Calculated properties

Within r²SCAN, Sc3IrO6 [R-3] is found to have a ρ of 5.99 g/cm³, a ΔE vs. competing phases of 74 meV/atom and a crystal binding energy relative to isolated atoms of 6.66 eV/atom. Within Boltzmann equation in PET-MAD, on a structure that the potential relaxed and DFT didn't, Y2O2(O2) [C2/m] (temperature: 600) is found to have a coherence fraction κC/κL at 600 K (MLIP, BTE) of 3.97 %, a relative weight of the four-phonon channel in the scattering of phonons that carry heat, from MLIP-based Boltzmann transport at 600 K of 7.2 %, a phonon mean-free-path at a normalised accumulated thermal conductivity of 0.5 at 600 K (Peierls–Boltzmann equation, ML interatomic potential) of 15.0 nm, a lattice thermal conductivity κa at 600 K (Boltzmann transport, ML potential) of 8.57 W m-1 K-1, a MLIP-based phonon thermal conductivity in the b direction at 600 K from Boltzmann transport theory of 8.28 W m-1 K-1 and a κL,c(600 K) from MLIP + phonon BTE of 6.69 W m-1 K-1.